* clean Al(110) surface after uptake of 4.4 Br atoms/nm², removal of one surface atom as AlBr3(g), periodic surface cell, 0.90 nm² in area: r²SCAN+rVV10 (remark: not checked against measurements; an upper bound) lowest removal energy found among the sites, with any ligands supplied by the surface 2.02 eV
* monoclinic gallia, interstitial Li (Li_{i}), charge +1, atom: O with 1 Li at 1.75 Å and 3 Ga at 1.89 to 1.99 Å, 1.8 Å from the defect: HSE06 ΔSCF on r²SCAN geometries (remark: such values missed their lab check) O 1s binding energy shift with respect to the corresponding site in the pristine bulk 0.67 eV, O 1s core-level binding energy shift relative to the average over O sites in the perfect crystal 0.44 eV
* Ru (space group P63/mmc), cleavage through a sheet of Ti on Ru sites in the (0001) plane, 3.95 Ti per nm² or 1 per 4 primitive cells of the plane, neutral cell, cut between atomic planes 2.13 Å apart: r2SCAN (remark: this method missed its lab check) E_seg per Ti atom (bulk → relaxed cleavage surface, negative values weaken cohesion) -0.21 eV, relative change in relaxed work of separation with respect to the pure crystal -2.4 %
* amorphous InGaZnO4, In atom (bonded to 6 O; 2.50 Å from the defect) at an O vacancy holding two H (charge +2; as one H on metal and a hydroxyl; the missing O was bonded to 2 Ga and 1 Zn; nearest metals Ga at 2.0 Å, Zn at 2.1 Å, Ga at 2.5 Å, Ga at 3.1 Å and In at 3.4 Å): r2SCAN (remark: such values missed their lab check, which had only other elements; a learned potential made the glass) ¹¹⁵In quadrupolar coupling constant C_Q 124 MHz, electric-field-gradient (EFG) asymmetry η 0.59
* Sr2Pt2Cd (space group Immm, #71), structure optimized with r2SCAN, axes chosen so that c > b > a: HSE06 product of bulk resistivity and electron mean free path for current along a, with constant mean free path 13.1 ×10⁻¹⁶ Ω m², ρλ along the b axis at constant λ 15.1 ×10⁻¹⁶ Ω m², resistivity–mean free path product for transport along c, constant-λ approximation 23.6 ×10⁻¹⁶ Ω m², ρ·λ (constant-MFP model, with ρ taken as 3/Tr σ) 16.2 ×10⁻¹⁶ Ω m²
* aqueous half-reaction [RuF3(H2O)3] + e⁻ ⇌ [RuF3(H2O)3]⁻: LC-ωPBE-D3(BJ)/SMD//B3LYP-D4 with no outer waters and a literature proton hydration energy (remark: the same calculation in ωB97M-V/SMD missed its lab check; the method's mean absolute error on like measurements is 0.44 V) standard half-cell reduction potential versus SHE -0.95 V
* methylated amorphous SiO2 (a model of SiOCH), with 2.8 Si-CH3 and 1.4 OH per nm², reaction O-H* + CoCp2 → O-Co(C5H5)* + CpH (CoCp2 = bis(cyclopentadienyl)cobalt) at a full inhibitor layer of bis(dimethylamino)dimethylsilane (bound by SiMe2(NMe2)2 + H* → SiC4H12N* + C2H7N; 0.7 per nm²), 1.45 nm² cell, gas at 10 Pa: transition-state theory on rev-vdW-DF2//r²SCAN+rVV10 (remark: not checked against measurements; from a constrained structure, not a true saddle; one patch of a glass that a learned potential made; the slab may have a lower form; with estimated vibrations) Arrhenius activation energy Ea with the adsorbed state as initial state, T = 250 °C 1.75 eV, decadic logarithm of the rate coefficient in s⁻¹ for reaction out of the adsorbed state at 250 °C -4.8, log10 of the reverse rate constant in s⁻¹ at 250 °C 6.5, log10 of the reaction probability per impingement at T = 250 °C -16.6
* (Li, P)-codoped w-AlN with Li on 4.17% and P on 4.17% of cation sites, zero stress, single Al44Li2P2N48 SQS, monodomain state: LDA (remark: not checked against measurements) 33 component of the piezoelectric stress tensor e 1.67 C/m2, 31 component of the piezoelectric stress tensor e -0.67 C/m2, 15 component of the piezoelectric stress tensor e -0.35 C/m2, piezoelectric stress constant e31,f of a clamped thin film -1.19 C/m2